DFT results

Calculations on the reaction N-H* + Ru(EtCp)(NC4H4) → N-Ru(NC4H4)* + EtCpH (Ru(EtCp)(NC4H4) = (ethylcyclopentadienyl)(pyrrolyl)ruthenium) on amorphous Si$_3$N$_4$ with surface densities of 4.3 NH$_2$ and 4.3 NH per nm² (slab cell with a surface area of 1.16 nm²) with ωB97M-V//r2SCAN+rVV10 (remark: not checked against measurements; its edge-sharing tetrahedra may be unusually reactive; one patch of a glass that a learned potential made; the slab has a lower form) yield a reaction energy (from the separated reactants to the adsorbed products) of 1.22 eV.
Calculations on the dissociation of adsorbed SiCl into adsorbed Cl and adsorbed Si on the Si-terminated Mo$_5$Si$_3$(110) surface with RPBE//rev-vdW-DF2 (remark: not checked against measurements) yield a reaction energy (each species adsorbed separately) of 0.01 eV.
Calculations on SiHN(C(CH$_3$)(NCH(CH$_3$)$_2$))(CH(CH$_3$)$_2$)* → iPr-amd* + SiH* on the Si-terminated CoSi$_2$(111) surface (iPr-amd: N,N'-diisopropylacetamidinate) with optB88-vdW//rev-vdW-DF2 (remark: not checked against measurements) yield a reaction energy (each species adsorbed separately) of 0.09 eV.
With RPBE//rev-vdW-DF2, we obtain for the reaction HfCp(NH)* → HfCpN* + H* on Hf/N-terminated HfN(100) (remark: this method puts whole depositions too far uphill; the program warned about an electronic state) a reaction energy (each species adsorbed separately) of 0.43 eV.
With optB88-vdW//rev-vdW-DF2, we obtain for the reaction CH3I* → CH3* + I* on Si-terminated IrSi(011) (axes b < a < c) (remark: not checked against measurements) a reaction energy (each species adsorbed separately) of -1.70 eV.
Calculations on the reaction SnCl4(g) → SnCl3* + Cl* (dissociative adsorption; SnCl3 goes to the Ge atom and Cl to the Si atom) at the two atoms of one dimer (bare Si and bare Ge) on otherwise hydrogen-covered silicon (001)-(2×1) surface (lateral cell area of 2.36 nm²) with r2SCAN+rVV10 (remark: not checked against measurements) yield a reaction energy (from the separated reactants to the product) of -3.17 eV.
Calculations on the reaction HBr* + O* → OH* + Br* on Si-terminated hexagonal MoSi2(10-11) with rev-vdW-DF2 (remark: not checked against measurements; the surface itself rearranges) yield a reaction energy (each species adsorbed separately) of -1.30 eV.
With optB88-vdW//rev-vdW-DF2, we obtain for the reaction Al(N(CH3)2)F* → AlF* + N(CH3)2* on Al/Ir-terminated IrAl(110) (remark: this method puts whole depositions too far uphill) a reaction energy (each species adsorbed separately) of 0.58 eV.
Calculations on surface decomposition of AlClI$_3$* to AlClI$_2$* + I* on the Al termination of Al$_3$Ti(110) with r2SCAN+rVV10//rev-vdW-DF2 (remark: this method puts whole depositions too far uphill; a bond is so stretched that an adsorbate may be little more than its pieces) yield a reaction energy (each species adsorbed separately) of -0.90 eV.
With optB88-vdW//r2SCAN+rVV10, we obtain for the reaction [C2H5O]* + HfI4 → I* + [C2H5O]HfI3 at a full inhibitor layer of ethanol (bound by EtOH → C2H5O* + ½ H2; 5.7 per nm²) on bare Ru(0001) surface (slab cell with a surface area of 1.57 nm²) (remark: not checked against measurements; the separated products may be too high) a reaction energy (from the separated reactants to the separated products) of -0.75 eV.
With RPBE//rev-vdW-DF2, we obtain for surface decomposition of CH$_2$OH* to HCHO* + H* on the Al termination of RuAl(100) (remark: not checked against measurements) a reaction energy (each species adsorbed separately) of -0.34 eV.
Calculations on the etch step *Hf + *OH + HF(g) + NH3(g) → *Hf-F + H2O(g) + NH3(g) (HF turning OH into H2O, with NH3 as the proton's relay) on hydroxylated monoclinic HfO$_2$($\bar{1}$11) slab with surface densities of 2.3 terminal OH, 2.3 bridging OH and 2.3 H$_2$O per nm² (A = 1.31 nm² per surface cell) with rev-vdW-DF2//r2SCAN+rVV10 (remark: not checked against measurements; the product is barely a minimum) yield a reaction energy (from the separated reactants to the adsorbed products, before desorption) of -1.88 eV.
Calculations on the reaction MoF6 → MoF5* + F* (dissociative adsorption) on bare α-Al2O3(0001) (1.37 nm² cell) with RPBE//r2SCAN+rVV10 (remark: not checked against measurements; other bonds change too) yield a reaction energy (from the separated reactants to the product) of -2.92 eV.
Calculations on the conversion of Ta(NH$_3$)Cl$_4$* to Ta(HCl)(NH$_2$)Cl$_3$* on N-terminated ε-TaN(10$\bar{1}$1) with RPBE//rev-vdW-DF2 (remark: this method puts whole depositions too far uphill) yield a reaction energy (each species adsorbed separately) of 0.89 eV.
Calculations on POF$_3$ dissociation to PF$_3$ + O on Ir(111) with 2.9 preadsorbed PF$_3$ per nm² (lateral cell area: 1.03 nm²) with r2SCAN+rVV10//rev-vdW-DF2 (remark: not checked against measurements) yield a reaction energy (each species adsorbed separately) of -0.67 eV.
Calculations on the reaction MoF6 → MoF6* (between the inhibitors) at a full inhibitor layer of pyridine (bound by pyridine → C5H4N* + ½ H2; 4.7 per nm²), less one molecule per cell, on bare W(110) surface (slab cell with a surface area of 1.48 nm²) with r2SCAN+rVV10 (remark: not checked against measurements; other bonds change too; the inhibitors move aside, over an unknown barrier) yield a reaction energy (from the separated reactants to the adsorbed products) of -3.33 eV.
Calculations on the reaction Si-O + H2 → Si-H + H-O of one molecule with one Si-O bond in borophosphosilicate glass (BPSG) with 3 B and 2 P atoms per 14 Si atoms (Si$_{28}$B$_6$P$_4$O$_{75}$ cell) (one bond chosen as representative, 1.62 Å long, coordination 4 O at the attacked Si and 2 Si at the leaving O, angle at that O 143°) with r2SCAN+rVV10 (remark: this method missed its lab check on reaction energies; the glass is a bond-switching model) yield a reaction energy (from the free gas and the empty glass, negative if favourable) of 1.32 eV.
With rev-vdW-DF2, we obtain for surface decomposition of CH$_2$NH$_2$* to CH$_2$NH* + H* on the Al termination of Al$_3$Ta(110) (remark: not checked against measurements) a reaction energy (each species adsorbed separately) of 0.58 eV.
With optB88-vdW//rev-vdW-DF2, we obtain for the reaction Mo((CH3)3CNH)(NH)* → Mo((CH3)3CNH2)N* on Mo/N-terminated β-Mo2N(001) (remark: this method puts whole depositions too far uphill) a reaction energy (each species adsorbed separately) of 0.78 eV.
With RPBE//rev-vdW-DF2, we obtain for cleavage of CH$_3$NH$_2$* into CH$_3$* and NH$_2$* on MnP-type RhSi(011) terminated by Si (axis convention b < a < c) (remark: not checked against measurements) a reaction energy (each species adsorbed separately) of -0.78 eV.
With r2SCAN+rVV10, we obtain for the reaction [C2H5S]* + Hf(NMe2)4 → NMe2* + [C2H5S]Hf(NMe2)3 (Hf(NMe2)4 = tetrakis(dimethylamido)hafnium) at a full inhibitor layer of ethanethiol (bound by EtSH → C2H5S* + ½ H2; 6.1 per nm²) on bare Cu(111) surface (slab cell with a surface area of 1.48 nm²) (remark: not checked against measurements; a surface atom is drawn up, over an unknown barrier) a reaction energy (from the separated reactants to the adsorbed products) of 1.71 eV and a reaction energy (from the separated reactants to the separated products) of 1.59 eV.
Calculations on the etch step (*Si)SiF3 → *SiF + SiF2(g) (SiF2 leaving; once the site has reacted with 2 HF) on Si(100)(2×1)-H, one H atop each dimer atom (A = 1.18 nm² per surface cell) with r2SCAN+rVV10 (remark: not checked against measurements) yield a reaction energy (to the adsorbed products, before desorption) of 1.90 eV.
With r2SCAN+rVV10//rev-vdW-DF2, we obtain for the reaction Si3H8* → SiH3SiH2* + SiH3* on Si-terminated C54-TiSi2(111) precovered with 10.3 Cl per nm² (1.36 nm² cell) (remark: not checked against measurements; the surface itself rearranges; the layer rearranges into a lower form than its reference; an adsorbed state may be short-lived; it may split as it lands; the layer rearranges into a higher form than its reference, and a lower one may exist; the layer has a lower arrangement that the search missed; may include a further rebuilding of the surface) a reaction energy (each species adsorbed separately) of 0.23 eV.
With RPBE//rev-vdW-DF2, we obtain for TiNF* → TiN* + F* on the N/Ti-terminated TiN(100) surface (remark: this method puts whole depositions too far uphill) a reaction energy (each species adsorbed separately) of 0.88 eV.
Calculations on the reaction C2H6* → 2 CH3* on Al-terminated γ-TiAl(110) with RPBE//rev-vdW-DF2 (remark: not checked against measurements) yield a reaction energy (each species adsorbed separately) of 0.71 eV.
Calculations on the reaction O-H* + HfCpCl3 → O-HfCl3* + CpH (HfCpCl3 = trichloro(cyclopentadienyl)hafnium) on methylated amorphous SiO$_2$ as a model for SiOCH, with 2.8 Si–CH$_3$ nm⁻² and 1.4 OH nm⁻² (slab cell with a surface area of 1.45 nm²) with optB88-vdW//r2SCAN+rVV10 (remark: not checked against measurements; one patch of a glass that a learned potential made; the slab may have a lower form) yield a reaction energy (from the separated reactants to the adsorbed products) of -1.08 eV, a reaction energy (from the separated reactants to the separated products) of -0.33 eV, a reaction energy (from the separated reactants to the separated products, with the surface annealed) of -0.46 eV and a desorption energy of the gaseous product of 0.75 eV.
With RPBE//rev-vdW-DF2, we obtain for the dissociation step *CC(O)CC(C)O → *CC(C)O + *CCO on the (321) facet of Mo (remark: not checked against measurements) a reaction energy (each species adsorbed separately) of -0.25 eV.
Calculations on the reaction CH3* → CH2* + H* on Al/Ni-terminated NiAl(110) precovered with 8.5 CH3 per nm² (0.94 nm² cell) with rev-vdW-DF2 (remark: not checked against measurements; the layer rearranges into a higher form than its reference, and a lower one may exist) yield a reaction energy (each species adsorbed separately) of 0.30 eV.
With optB88-vdW//rev-vdW-DF2, we obtain for the decomposition of CH$_3$CNCH$_3$* to CH$_3$NCCH$_2$* and H* on the Sc/Si-terminated (010) surface of ScSi indexed with c < a < b (remark: not checked against measurements; the program warned about an electronic state) a reaction energy (each species adsorbed separately) of -0.32 eV.
With r2SCAN+rVV10//rev-vdW-DF2, we obtain for the bond scission of adsorbed CH$_2$CO that gives CH$_2$C* and O* on cobalt (0001) (remark: not checked against measurements) a reaction energy (each species adsorbed separately) of -0.65 eV.
Calculations on surface decomposition of N(CH$_3$)$_2$* to CH$_3$NCH$_2$* + H* on the Si termination of TaSi$_2$(10$\bar{1}$2) with optB88-vdW//rev-vdW-DF2 (remark: not checked against measurements) yield a reaction energy (each species adsorbed separately) of 0.22 eV.
With rev-vdW-DF2, we obtain for splitting of SiFN(CH$_3$)$_2$* into N(CH$_3$)$_2$* + SiF* on the mixed nickel/silicon-terminated NiSi(111) surface (remark: not checked against measurements; the surface itself rearranges) a reaction energy (each species adsorbed separately) of -0.18 eV.